With scalar-relativistic LDA, we obtain for the Pd–Hg pair (neutral atoms, isolated) (lowest electronic state found, relative to the separated-atom limit) (remark: not checked against measurements) an interaction energy (1.5 Å apart) of 33.00 eV, an interaction energy (1.6 Å apart) of 20.66 eV, an interaction energy (1.8 Å apart) of 7.164 eV, an interaction energy (2 Å apart) of 1.521 eV, an interaction energy (2.2 Å apart) of -0.617 eV and an interaction energy (2.4 Å apart) of -1.243 eV.

With scalar-relativistic r2SCAN, we obtain for the In–Os pair (neutral atoms, isolated) (lowest electronic state found, relative to the separated-atom limit) (remark: not checked against measurements) an interaction energy (0.9 Å apart) of 451.3 eV and an interaction energy (1 Å apart) of 283.5 eV.